{"compound": "NiTeSe", "space_group": "P3m1, no. 156", "method": "DFT (LDA)", "density of states within about 0.2 eV of the Fermi level [states/eV per atom]": 0.481, "mean Fermi velocity [10⁵ m/s]": 5.558}
{"compound": "NbSi₂", "space_group": "Cmcm, no. 63", "system": "+2.4% biaxial strain in the (001) plane", "method": "rVV10", "density of states within about 0.2 eV of the Fermi level [states/eV per atom]": 0.456, "energy relative to the unstrained cell [meV/atom]": 14.06, "mean in-plane stress, positive in tension [GPa]": 5.788}
{"compound": "In₄NPAs₂", "space_group": "P3m1, no. 156", "system": "+3% biaxial strain in the (10-10) plane, other dimensions held", "method": "DFT-r2SCAN", "density of states within about 0.2 eV of the Fermi level [states/eV per atom]": 0.095, "energy relative to the unstrained cell [meV/atom]": 20.42, "mean in-plane stress, positive in tension [GPa]": 4.175}
{"compound": "WZrSiGe", "space_group": "Pmm2, no. 25", "method": "DFT-HSE06", "density of states within about 0.2 eV of the Fermi level [states/eV per atom]": 0.332}
{"compound": "Sc2TiSe4", "space_group": "Cmmm", "system": "on the lattice of Sc2HfSe4", "method": "DFT-r2SCAN", "density of states within about 0.2 eV of the Fermi level [states/eV per atom]": 0.433, "spin polarisation near the Fermi level [%]": 51.06, "largest spin moment on one atom [μB]": 1.047}
{"compound": "NbZn₂Mg", "space_group": "P4/mmm, no. 123", "method": "DFT-HSE06", "density of states within about 0.2 eV of the Fermi level [states/eV per atom]": 0.364, "mean Fermi velocity [10⁵ m/s]": 5.449}
{"compound": "TaV₂ Laves phase", "space_group": "Fd-3m, no. 227", "system": "+1.6% biaxial strain in the (111) plane, other dimensions held", "method": "DFT-HSE06", "density of states within about 0.2 eV of the Fermi level [states/eV per atom]": 1.244, "energy relative to the unstrained cell [meV/atom]": 9.571, "mean in-plane stress, positive in tension [GPa]": 6.557}
{"compound": "CaAg₅Ga", "space_group": "I-4m2, no. 119", "method": "HSE12s", "density of states within about 0.2 eV of the Fermi level [states/eV per atom]": 0.304}
{"compound": "BaPdZn₂Sn", "space_group": "Imm2, no. 44", "system": "at 2 GPa", "method": "DFT-PBEsol", "density of states within about 0.2 eV of the Fermi level [states/eV per atom]": 0.404}
{"compound": "ordered W₀.₇₅Mo₀.₂₅", "space_group": "P4/nmm, no. 129", "system": "on the lattice of Ta3Mo", "method": "SCAN+rVV10", "remark": "doubtful", "density of states within about 0.2 eV of the Fermi level [states/eV per atom]": 0.463}
{"compound": "Au₂Al", "space_group": "Cmmm, no. 65", "method": "DFT-PBEsol", "density of states within about 0.2 eV of the Fermi level [states/eV per atom]": 0.217}
{"compound": "TiRu₂", "space_group": "Fd-3m, no. 227", "system": "on the lattice of TiCo2", "method": "DFT-r2SCAN", "density of states within about 0.2 eV of the Fermi level [states/eV per atom]": 0.926}
{"compound": "YAgSi", "space_group": "P-6m2, no. 187", "method": "DFT-HSE06", "density of states within about 0.2 eV of the Fermi level [states/eV per atom]": 0.402, "mean Fermi velocity [10⁵ m/s]": 6.399}
{"compound": "YAl₂Ge₂", "space_group": "P-3m1, no. 164", "method": "PBEsol+SOC", "density of states within about 0.2 eV of the Fermi level [states/eV per atom]": 0.321}
{"compound": "Ti₃WPd₂", "space_group": "Cmmm, no. 65", "system": "at 4.5 GPa", "method": "SG4", "density of states within about 0.2 eV of the Fermi level [states/eV per atom]": 0.923}
{"compound": "SrPtPdGa2", "space_group": "I-4m2", "method": "SOGGA", "density of states within about 0.2 eV of the Fermi level [states/eV per atom]": 0.499}
{"compound": "TiMoSi₂", "space_group": "Immm, no. 71", "method": "OFR2", "density of states within about 0.2 eV of the Fermi level [states/eV per atom]": 0.576, "mean Fermi velocity [10⁵ m/s]": 5.069}
{"compound": "PdIn₂", "space_group": "I4/mcm, no. 140", "system": "-0.8% biaxial strain in the (100) plane", "method": "vdW-DF-cx", "density of states within about 0.2 eV of the Fermi level [states/eV per atom]": 0.380}
{"compound": "Hf2TaW2N5", "space_group": "P3m1", "system": "on the lattice of Ti2TaW2N5", "method": "r²SCAN+SOC", "density of states within about 0.2 eV of the Fermi level [states/eV per atom]": 0.262}
{"compound": "W3MoAl2C2", "space_group": "P3m1", "method": "HSE03", "density of states within about 0.2 eV of the Fermi level [states/eV per atom]": 0.460}
{"compound": "TiFeO₃", "space_group": "Amm2, no. 38", "expt.": "TiFeO3 (R-3): ordered moment = 4 μB (for Fe, approximate, neutron diffraction)", "method": "TM", "density of states within about 0.2 eV of the Fermi level [states/eV per atom]": 0.294, "spin polarisation near the Fermi level [%]": -99.09, "largest spin moment on one atom [μB]": 3.567}
{"compound": "V₂SiMoC₄", "space_group": "P3m1, no. 156", "method": "DFT-PBEsol", "density of states within about 0.2 eV of the Fermi level [states/eV per atom]": 0.525}
{"compound": "La2PtAu", "space_group": "P4/mmm", "method": "DFT-HSE06", "remark": "doubtful", "density of states within about 0.2 eV of the Fermi level [states/eV per atom]": 0.670, "mean Fermi velocity [10⁵ m/s]": 6.175}
{"compound": "YTi2N3", "space_group": "P-3m1", "method": "HSE03+SOC", "density of states within about 0.2 eV of the Fermi level [states/eV per atom]": 0.292}